DFT results

amorphous mixed oxide of indium, gallium and zinc in the atomic proportions 2:3:1, O atom (bonded to 1 In and 2 Ga at 1.81 to 2.09 Å), sample 2, generated by quenching, no defect introduced / HSE06 on r2SCAN geometries (remark: such values missed their lab check; a learned potential made the glass) / ¹⁷O quadrupole coupling C_Q (eQV_zz/h): 6.61 MHz
reaction [Mg(H2O)6]²⁺ ⇌ [Mg(OH)(H2O)5]⁺ + H⁺ in aqueous solution / r2SCAN-D4/SMD//B3LYP-D4 with 12 explicit outer waters (remark: the same calculation in ωB97M-V/SMD missed its lab check; the method's mean absolute error on like measurements is 2.6 log units) / acid dissociation constant (pKa) at 25 °C: 6.5
clean tungsten (110) surface, reaction Mo(cht)(CO)3 → Mo(cht)(CO)2* + CO* (Mo(cht)(CO)3 = tricarbonyl(cycloheptatriene)molybdenum) at a full inhibitor layer of acetylacetone (enol) (bound by Hacac → C5H7O2* + ½ H2; 2.7 per nm²), 1.48 nm² surface unit cell / rev-vdW-DF2//r2SCAN+rVV10 (remark: not checked against measurements; from a constrained structure, not a true saddle; other bonds change too; the top may be a constrained point on the way into the layer) / E_TS relative to the separated reactants: 1.68 eV / TS energy on the inhibited surface relative to that on the uninhibited surface, each at its best site: 6.90 eV
4H-SiC(0001) with a full monolayer of hydrogen atop the surface silicon atoms, O atom (in H3O4Ru; bonded to Ru) of reacted RuO4 (split into ORu (on C and Si) and 3 × OH (with H from the slab, on Si)), surface coverage 1.02 nm⁻² / PBEsol ΔSCF on r2SCAN+rVV10 geometries (remark: its lab check passed, but had no case like this; other products may be lower) / O 1s XPS binding energy referred to the vacuum level of the surface before adsorption and calibrated to a single measured peak: 534.56 eV
Zr(NMe2)4 adsorbed on α-quartz SiO2(0001) with 9.7 geminal silanols per nm², coverage 0.70 per nm², reacted: ZrC8H25N4 (with H from the surface, on O) / rev-vdW-DF2//r2SCAN+rVV10 (remark: the same calculation in r2SCAN+rVV10 missed its lab check; other products may be lower) / adsorption energy with surface reaction, referenced to the gas-phase molecule (exothermic negative): -1.86 eV
a-InGaZnO4 at a low density of 5.24 g/cm³, H atom (neighbours Zn at 1.68 Å (which has 2 O), In at 1.90 Å (4 O); nearest O at 2.78 and 2.80 Å) at an O vacancy holding one H (charge 0; as H on metal; the missing O was bonded to 1 In and 2 Zn; nearest metals Zn at 1.9 Å, In at 2.4 Å, Zn at 2.9 Å, Ga at 3.1 Å and Ga at 3.4 Å) / r²SCAN (remark: not checked against measurements; a learned potential made the glass; the structure isn't a minimum in HSE06; this form is never the stable one in HSE06) / one-third of the trace of the ¹H hyperfine tensor: 48 MHz / ¹H hyperfine coupling tensor principal component (smallest in magnitude): 43.3 MHz / middle eigenvalue of the ¹H hyperfine matrix (ordered by magnitude): 45.2 MHz / principal ¹H hyperfine coupling constant of greatest magnitude: 55.4 MHz
silicon, carbon-platinum pair (C_{i}–Pt_{Si}), charge -1, spin 1/2, about Cs symmetry, nucleus: Si with 4 Si at 2.34 to 2.36 Å, 5.27 Å from the atom with the most spin, mean of 2 alike / HSE (remark: the isotropic part lacks core polarization) / smallest-magnitude principal value of the ²⁹Si hyperfine tensor: -11.8 MHz / intermediate-magnitude principal value of the ²⁹Si hyperfine tensor: -12.1 MHz / ²⁹Si HF tensor principal value A_ii (largest in magnitude): -16.2 MHz
hydroxylated bixbyite Y2O3(111) surface bearing 3.1 bridging OH/nm², after 3.1 OH/nm² were substituted by Cl, reaction OH(surface) + 1/2 Cl2(g) → Cl(surface) + 1/2 O2(g) + 1/2 H2(g), surface unit cell of 1.94 nm² / RPBE//r2SCAN+rVV10 (remark: not checked against measurements) / ΔE_r averaged over coverage from 0 to this value: 0.87 eV
beta-silicon nitride (P63/m), interstitial carbon (C_{i}), net spin moment: 1 μB for charge -1, 0 μB for charge -2, metastable defect configuration for charge -2 / HISS (remark: such values missed their lab check) / vertical optical emission energy, conduction band to defect, charge -1 before capture: 1.17 eV / vertical optical transition energy for electron ionization at q = -2: 4.08 eV / E_em for hole capture at q = -2 (vertical, if radiative): 2.54 eV / E_abs for hole photoemission to the valence band from q = -1 (vertical): 5.46 eV
reaction Mo(PhMe)2(g) + 14 H2O(g) → Mo(s) + 14 CO(g) + 22 H2(g) / RPBE//rev-vdW-DF2 (remark: this method missed its lab check, putting depositions too far uphill) / reaction energy (electronic): 20.85 eV / free energy of reaction, ΔG_r, at 200 °C and a partial pressure of 1 bar for each gas: 2.77 eV / free energy of reaction, ΔG_r, at 300 °C and a partial pressure of 1 bar for each gas: -0.02 eV / free energy of reaction, ΔG_r, at 400 °C and a partial pressure of 1 bar for each gas: -2.85 eV
t-HfO2 (112) slab in vacuum (P42/nmc, 5 cation layers), indices in the a, b, c = 3.6, 3.6, 5.2 Å setting, adsorbate-free, no symmetry breaking allowed / LDA on r2SCAN+rVV10 geometries (remark: not checked against measurements; keeps its phase only while its symmetry is held) / surface energy (mean of both faces): 2.00 J m⁻² / excess energy over the monoclinic bulk crystal (space group P21/c): 1020.5 meV per cation / absolute vacuum-level difference between the two surfaces: 0.00 eV
RuCp2 adsorbed on Ru(0001) precovered with 10.1 H per nm², 1.59 nm² surface supercell / r2SCAN+rVV10//rev-vdW-DF2 (remark: the same calculation in rev-vdW-DF2 missed its lab check on clean surfaces; the search may have missed a lower arrangement of the layer) / adsorption energy, with more negative values meaning stronger binding: -1.19 eV / E_ads − E_ads(clean surface), positive if weaker: 0.27 eV
unsupported 6-cation-layer HfO2 (-111) slab cleaved from the monoclinic P21/c phase, bare, doped with 1 Zr for Hf per 44 Å² cell, dopants in the second cation layer / r2SCAN+rVV10 (remark: not checked against measurements; the k-mesh can miss a band edge) / ionisation potential of the dopant-side surface: 6.82 eV / ionisation potential of the surface furthest from the dopants: 6.85 eV / electron affinity of the surface near the dopants: 2.68 eV / electron affinity of the far surface: 2.71 eV / calculated VBM–CBM gap (counting any surface states): 4.14 eV
aluminum arsenide, interstitial zinc (Zn_{i}) / DD-RSH-CAM (remark: a lower state may be missing; a charge may not be stable; this method missed its lab check) / double donor level (+2/+1) above E_v: 1.44 eV / double donor level (+2/+1) below E_c: 0.79 eV / donor level (+1/0) above E_v: 1.48 eV / donor ionization energy (+1/0): 0.75 eV
anatase TiO2 supercell of 8 formula units with 1 Y and 1 Sb substituting for Ti, lowest-energy ordering found, mechanically free, monoclinic Cm, ideal anatase axes chosen so that a ≤ b / DFT-LDA (remark: not checked against measurements) / unit-cell edge length a: 3.759 Å / lattice parameter b: 3.801 Å / c: 10.045 Å / V/Z: 35.88 Å^3 / maximum deviation of the cell angles from 90°: 0.7 deg
F* on clean α-Al2O3(0001), coverage of 0.73 nm⁻² / HSE06-D3//r2SCAN+rVV10 (remark: not checked against measurements; the gap nearly closes, so it's sensitive to the cell and method) / E_ad (negative values indicate attraction to the surface): -2.61 eV / adsorption energy referenced to half a gas-phase F2 molecule: -1.84 eV